According to transition-state theory on PBEsol with r²SCAN+rVV10's prefactor, a single Co adatom on Cu(100) with Ge in a quarter of its top layer (remark: not checked against measurements; the adatom is metastable, as it's lower once it enters or rearranges the surface; the added element's arrangement is assumed; the prefactor is assumed, and may be tenfold off) has a rate per path of exchange with a surface atom (25 °C) of 1.6e+09 s⁻¹, a rate per path of exchange with a surface atom (100 °C) of 7.8e+09 s⁻¹, a rate per path of exchange with a surface atom (250 °C) of 4.8e+10 s⁻¹ and a rate per path of exchange with a surface atom (400 °C) of 1.3e+11 s⁻¹.